Simulation summary

Crystal  Symmetry  System  Theory  Average outward displacement of the defect's nearest neighbors [Å]  Maximum host-atom displacement [Å]
Mn1 Ru3  P6<sub>3</sub>/mmc, hexagonal  neutral Mn vacancy (V<sub>Mn</sub>), supercell of 24 atoms  PBEsol  -0.001  0.027
Al3 As2 P1  Imm2, orthorhombic  neutral P vacancy (V<sub>P</sub>), supercell of 30 atoms  PBE  -0.201  0.280